We ran DFT (PBE) on a (001)-oriented SiGe surface in Pnma, orthorhombic (6.8 Å layer with hydrogen surface passivation) and found that its z_max − z_min of the non-H nuclei in the slab is 4.496 Å and its d_min (non-H atoms only) is 2.375 Å.

When a (111)-oriented diamond cubic silicon surface in Fd3̄m, cubic (12.6 Å layer with hydrogen surface passivation) is calculated with r2SCAN meta-GGA, the z_max − z_min of the non-H nuclei in the slab is 10.16 Å and the d_min (non-H atoms only) is 2.351 Å.

We ran DFT (PBEsol) on a (110)-oriented germanium-IV surface (4.9 Å layer with hydrogen surface passivation) and found that its z_max − z_min of the non-H nuclei in the slab is 4.713 Å and its d_min (non-H atoms only) is 2.414 Å.

We ran DFT (PBE) on a (110)-oriented beta-silicon carbide surface (15.4 Å layer with hydrogen surface passivation) and found that its z_max − z_min of the non-H nuclei in the slab is 13.90 Å and its d_min (non-H atoms only) is 1.875 Å.

When the (111) surface of alpha-Sn in Fd-3m (11.3 Å film, hydrogen-capped) is calculated with DFT (PBEsol), the z_max − z_min of the non-H nuclei in the slab is 8.343 Å and the d_min (non-H atoms only) is 2.809 Å.